crystal; space group; system; functional; remark; result
cubic diamond (carbon); -; aluminum-magnesium pair (Al_C–Mg_C), charge +1, spin 1, about C3v symmetry, nucleus: C with 4 C at 1.49 to 1.55 Å, 1.49 Å from the atom with the most spin, mean of 3 alike; r2SCAN on HSE06 geometries; in a test radical the isotropic part was over 25% off the all-electron value; "carbon-13 contact hyperfine coupling -7.82 MHz; anisotropic ¹³C HFC A_aniso (A∥ = A_iso + 2A_aniso) 0.81 MHz"
4H-SiC; P63mc; Sc on Si's site, 4H polytype, charge 0, spin 1/2, on the quasi-cubic site of Si, about Cs symmetry, nucleus: C with 3 Si at 1.86 to 1.88 Å and 1 Sc at 2.16 Å, with the most spin; DD-PBE0 on HSE06 geometries; -; "carbon-13 contact hyperfine coupling 43.9 MHz; anisotropic ¹³C HFC A_aniso (A∥ = A_iso + 2A_aniso) 44.7 MHz; net spin within the atom's Voronoi cell 0.462 electrons"